Calculated properties

Compound & Space group & System & Theory & Remark & Result \\
\hline
fcc Cu & - & vacancy-assisted diffusion of substitutional In on Cu sites, path: the lowest for long-range travel & RPBE & - & migration barrier 0.73 eV \\
HfZrO$_{4}$ & Pc & F$_{\mathrm{i}}$ migration, an ordered alloy, path: the lowest for long-range travel along one line, charge -1 & DFT-PBEsol & not checked against measurements & migration barrier 0.78 eV \\
Ni3Si & Pm-3m & Ni vacancy & DFT-r2SCAN & this method missed its lab check on diffusion in compounds; uses lower magnetic states in which it wasn't relaxed & migration barrier 1.11 eV; activation energy of diffusion, formation plus migration (stoichiometric crystal at 300 °C) 2.58 eV \\
TaB2 & P6/mmm & Co migration by the interstitial mechanism & DFT-r2SCAN & not checked against measurements; the ideal crystal is unstable in this method & migration barrier (within the (001) plane) 3.06 eV; migration barrier (in all three dimensions) 3.25 eV; solution energy at the highest saddle (against bulk Co) 7.14 eV; energy of the true interstitial above the lowest form, where it takes a host atom's site 2.80 eV; migration barrier as a true interstitial, never resting on a host atom's site 0.26 eV \\
Ta & P4$_{2}$/mnm & Ru$_{\mathrm{i}}$ migration & DFT-r2SCAN & not checked against measurements; activation energies built on it missed their lab check & migration barrier (along [001]) 1.35 eV; migration barrier (in all three dimensions) 1.38 eV \\
Re & P6$_{3}$/mmc & vacancy-mediated Ag diffusion, on Re's site, paired with a vacancy of Re & PBEsol on r2SCAN geometries & not checked against measurements & migration barrier (within the (001) plane) 1.86 eV; upper bound on the migration barrier (in all three dimensions) 2.09 eV; top of the highest hop in which the guest moves (above the lowest guest-vacancy pair) 1.57 eV; solute-vacancy binding energy (positive if they attract) 0.25 eV \\
diffusion of the Al vacancy in bulk L12 Al3Sc & - & - & RPBE & not checked against measurements & migration barrier 0.91 eV \\
zinc blende SiGe & F$\bar{4}$3m & Br$_{\mathrm{i}}$ migration, an ordered alloy, path: the lowest for long-range travel, charge -1 & DFT-PBEsol & not checked against measurements & migration barrier 1.25 eV \\